Calculated properties

single gas-phase pair of neutral Cr and W atoms, lowest state found, impact parameter b = 0, vs. E_cm by scalar-relativistic r²SCAN (remark: not checked against measurements) → distance of closest approach (at 300 eV) 0.836 Å, distance of closest approach (at 1000 eV) 0.630 Å, distance of closest approach (at 3000 eV) 0.4543 Å
single gas-phase pair of neutral H and Lu atoms, lowest state found, impact parameter b = 0, vs. E_cm by scalar-relativistic ωB97M-V (remark: not checked against measurements) → distance of closest approach (at 1 eV) 1.248 Å, distance of closest approach (at 3 eV) 1.160 Å, distance of closest approach (at 10 eV) 0.977 Å, distance of closest approach (at 30 eV) 0.760 Å, distance of closest approach (at 100 eV) 0.537 Å, distance of closest approach (at 300 eV) 0.3634 Å
single gas-phase pair of neutral H and Se atoms, lowest state found, impact parameter b = 0, vs. E_cm by scalar-relativistic ωB97M-V (remark: not checked against measurements) → distance of closest approach (at 1000 eV) 0.1685 Å, distance of closest approach (at 3000 eV) 0.0873 Å
single gas-phase pair of neutral He and Ru atoms, lowest state found, impact parameter b = 0, vs. E_cm by scalar-relativistic LDA (remark: not checked against measurements) → distance of closest approach (at 1000 eV) 0.2675 Å, distance of closest approach (at 3000 eV) 0.1505 Å
an isolated pair of neutral Mo and Hf atoms, lowest electronic state found, head-on collision, by centre-of-mass energy by scalar-relativistic LDA (remark: not checked against measurements; lacks spin-orbit coupling, which matters here) → distance of closest approach (at 1 eV) 1.669 Å, distance of closest approach (at 3 eV) 1.620 Å, distance of closest approach (at 10 eV) 1.508 Å, distance of closest approach (at 30 eV) 1.352 Å, distance of closest approach (at 100 eV) 1.137 Å
single gas-phase pair of neutral Ne and Cd atoms, lowest state found, impact parameter b = 0, vs. E_cm by scalar-relativistic MP2 (remark: not checked against measurements) → distance of closest approach (at 1 eV) 2.136 Å, distance of closest approach (at 3 eV) 1.808 Å, distance of closest approach (at 10 eV) 1.495 Å, distance of closest approach (at 30 eV) 1.240 Å, distance of closest approach (at 100 eV) 0.965 Å, distance of closest approach (at 300 eV) 0.714 Å
single gas-phase pair of neutral Se and Ru atoms, lowest state found, impact parameter b = 0, vs. E_cm by scalar-relativistic LDA (remark: not checked against measurements) → distance of closest approach (at 1000 eV) 0.631 Å, distance of closest approach (at 3000 eV) 0.4564 Å
Cl–Cl pair (neutral atoms, isolated), lowest state found, impact parameter b = 0, vs. E_cm by scalar-relativistic Hartree-Fock (remark: not checked against measurements) → distance of closest approach (at 1 eV) 1.667 Å, distance of closest approach (at 3 eV) 1.573 Å, distance of closest approach (at 10 eV) 1.403 Å, distance of closest approach (at 30 eV) 1.203 Å, distance of closest approach (at 100 eV) 0.954 Å, distance of closest approach (at 300 eV) 0.686 Å